Simulation summary

formula  space group  case  functional  remark  result
W3MoSe4S4  #187  mobile holes (h⁺)  r2SCAN + spin-orbit coupling  The undoped crystal's own electrons and holes change the coefficient by 10 μV/K or more up to 10¹⁹ per cm³ at 900 K, and the second set's often at heavier doping and lower temperature too. Those values hang on the gap, and on giving electrons and holes the same relaxation time. r2SCAN usually makes a gap too narrow. HSE06 gives these bands a gap of 0.96 eV  Seebeck coefficient at 600 K (doping 1e+18 per cm³) 516 μV/K; Seebeck coefficient at 600 K (doping 1e+19 per cm³) 329 μV/K; Seebeck coefficient at 600 K (doping 1e+20 per cm³) 158 μV/K; Seebeck coefficient at 600 K (doping 1e+21 per cm³) 66 μV/K
orthorhombic SiP2  #55  mobile holes (h⁺)  HSE06 + spin-orbit coupling  -  Seebeck coefficient at 600 K (doping 1e+18 per cm³) 642 μV/K; Seebeck coefficient at 600 K (doping 1e+19 per cm³) 444 μV/K; Seebeck coefficient at 600 K (doping 1e+20 per cm³) 250 μV/K; Seebeck coefficient at 600 K (doping 1e+21 per cm³) 86 μV/K
Cu3PO4  P-43m  holes  r2SCAN + spin-orbit coupling  The undoped crystal's own electrons and holes change the coefficient by 10 μV/K or more up to 10²¹ per cm³ at 300 K, up to 10²¹ at 600 K and up to 10²¹ at 900 K, and the second set's often at heavier doping and lower temperature too. Those values, of which some even have their sign reversed, hang on the overlap, and on giving electrons and holes the same relaxation time. r2SCAN can close a real gap. HSE06 gives these bands a gap of 1.15 eV  Seebeck coefficient at 600 K (doping 1e+18 per cm³) -3 μV/K; Seebeck coefficient at 600 K (doping 1e+19 per cm³) -2 μV/K; Seebeck coefficient at 600 K (doping 1e+20 per cm³) 3 μV/K; Seebeck coefficient at 600 K (doping 1e+21 per cm³) 33 μV/K
AgAlP2S6  #5  n-type carriers  r2SCAN + spin-orbit coupling  -  Seebeck coefficient at 600 K (doping 1e+18 per cm³) -510 μV/K; Seebeck coefficient at 600 K (doping 1e+19 per cm³) -317 μV/K; Seebeck coefficient at 600 K (doping 1e+20 per cm³) -161 μV/K; Seebeck coefficient at 600 K (doping 1e+21 per cm³) -115 μV/K
beta-Ag2MoO4  -  mobile holes (h⁺)  r2SCAN + spin-orbit coupling  -  Seebeck coefficient at 600 K (doping 1e+18 per cm³) 810 μV/K; Seebeck coefficient at 600 K (doping 1e+19 per cm³) 612 μV/K; Seebeck coefficient at 600 K (doping 1e+20 per cm³) 415 μV/K; Seebeck coefficient at 600 K (doping 1e+21 per cm³) 231 μV/K
Sr3Te2S  #164  mobile holes (h⁺)  HSE06 + spin-orbit coupling  -  Seebeck coefficient at 600 K (doping 1e+18 per cm³) 502 μV/K; Seebeck coefficient at 600 K (doping 1e+19 per cm³) 308 μV/K; Seebeck coefficient at 600 K (doping 1e+20 per cm³) 140 μV/K; Seebeck coefficient at 600 K (doping 1e+21 per cm³) 51 μV/K
Sb8Se9S3  #2  n-type carriers  HSE06 hybrid DFT  -  Seebeck coefficient at 600 K (doping 1e+18 per cm³) -578 μV/K; Seebeck coefficient at 600 K (doping 1e+19 per cm³) -380 μV/K; Seebeck coefficient at 600 K (doping 1e+20 per cm³) -189 μV/K; Seebeck coefficient at 600 K (doping 1e+21 per cm³) -43 μV/K
trirutile LiNbWO6  -  mobile holes (h⁺)  r2SCAN + spin-orbit coupling  -  Seebeck coefficient at 600 K (doping 1e+18 per cm³) 698 μV/K; Seebeck coefficient at 600 K (doping 1e+19 per cm³) 499 μV/K; Seebeck coefficient at 600 K (doping 1e+20 per cm³) 302 μV/K; Seebeck coefficient at 600 K (doping 1e+21 per cm³) 114 μV/K
TaO(AsO4)  #85  n-type carriers  r2SCAN + spin-orbit coupling  -  Seebeck coefficient at 600 K (doping 1e+18 per cm³) -590 μV/K; Seebeck coefficient at 600 K (doping 1e+19 per cm³) -392 μV/K; Seebeck coefficient at 600 K (doping 1e+20 per cm³) -206 μV/K; Seebeck coefficient at 600 K (doping 1e+21 per cm³) -85 μV/K
AuInO2  #166  mobile holes (h⁺)  HSE06 + spin-orbit coupling  -  Seebeck coefficient at 600 K (doping 1e+18 per cm³) 764 μV/K; Seebeck coefficient at 600 K (doping 1e+19 per cm³) 566 μV/K; Seebeck coefficient at 600 K (doping 1e+20 per cm³) 370 μV/K; Seebeck coefficient at 600 K (doping 1e+21 per cm³) 186 μV/K
SrSn2F6  #15  n-type carriers  HSE06 + spin-orbit coupling  -  Seebeck coefficient at 600 K (doping 1e+18 per cm³) -696 μV/K; Seebeck coefficient at 600 K (doping 1e+19 per cm³) -498 μV/K; Seebeck coefficient at 600 K (doping 1e+20 per cm³) -302 μV/K; Seebeck coefficient at 600 K (doping 1e+21 per cm³) -118 μV/K
Cu2HgSiTe2Se2  C2  electrons  r2SCAN + spin-orbit coupling  The undoped crystal's own electrons and holes change the coefficient by 10 μV/K or more up to 10¹⁸ per cm³ at 600 K and up to 10¹⁹ at 900 K, and the second set's often at heavier doping and lower temperature too. Those values hang on the gap, and on giving electrons and holes the same relaxation time. r2SCAN usually makes a gap too narrow. HSE06 gives these bands a gap of 0.76 eV  Seebeck coefficient at 600 K (doping 1e+18 per cm³) -210 μV/K; Seebeck coefficient at 600 K (doping 1e+19 per cm³) -212 μV/K; Seebeck coefficient at 600 K (doping 1e+20 per cm³) -106 μV/K
pseudowollastonite-type BaGeO3  #15  n-type carriers  r2SCAN + spin-orbit coupling  -  Seebeck coefficient at 600 K (doping 1e+18 per cm³) -485 μV/K; Seebeck coefficient at 600 K (doping 1e+19 per cm³) -289 μV/K; Seebeck coefficient at 600 K (doping 1e+20 per cm³) -118 μV/K
Zn2(AsO4)(OH)  #2  mobile holes (h⁺)  HSE06 + spin-orbit coupling  -  Seebeck coefficient at 600 K (doping 1e+18 per cm³) 786 μV/K; Seebeck coefficient at 600 K (doping 1e+19 per cm³) 587 μV/K; Seebeck coefficient at 600 K (doping 1e+20 per cm³) 389 μV/K; Seebeck coefficient at 600 K (doping 1e+21 per cm³) 191 μV/K
NbO2  #14  mobile holes (h⁺)  r2SCAN + spin-orbit coupling  The undoped crystal's own electrons and holes change the coefficient by 10 μV/K or more up to 10¹⁹ per cm³ at 600 K and up to 10²⁰ at 900 K, and the second set's often at heavier doping and lower temperature too. Those values, of which some even have their sign reversed, hang on the gap, and on giving electrons and holes the same relaxation time. r2SCAN usually makes a gap too narrow. HSE06 gives these bands a gap of 1.16 eV  Seebeck coefficient at 600 K (doping 1e+18 per cm³) -257 μV/K; Seebeck coefficient at 600 K (doping 1e+19 per cm³) 108 μV/K; Seebeck coefficient at 600 K (doping 1e+20 per cm³) 335 μV/K; Seebeck coefficient at 600 K (doping 1e+21 per cm³) 169 μV/K
apatite Ca5(PO4)3F  -  mobile holes (h⁺)  HSE06 + spin-orbit coupling  The holes are so heavy that they may hop rather than move in bands, which the calculation assumes  Seebeck coefficient at 600 K (doping 1e+18 per cm³) 810 μV/K; Seebeck coefficient at 600 K (doping 1e+19 per cm³) 612 μV/K; Seebeck coefficient at 600 K (doping 1e+20 per cm³) 414 μV/K; Seebeck coefficient at 600 K (doping 1e+21 per cm³) 219 μV/K